Computed values

| Formula | Symmetry | Case | Method | Result |
|---|---|---|---|---|
| PtBa8O2 | No. 12 | - | DFT-r2SCAN | net magnetic moment 0.08 μB/atom |
| GaN | - | interstitial nitrogen | the study of a defect (r2SCAN, against HSE06's band edges) | defect's formation energy in mid-gap, under the growth that favours it 5.31 eV; interstitial's formation energy in mid-gap, from its element 4.28 eV |
| Cu3Y2 | No. 64 | - | DFT-r2SCAN | volume 18.9 Å³/atom |
| Ni20AlB14 | Fm-3m | - | DFT-r2SCAN | computed band gap 0.00 eV |